formula	symmetry	method	volume [Å3/atom]
tetragonal AlB3N4	P-4m2, No. 115	PET-OMat-S (machine-learned potential)	7.0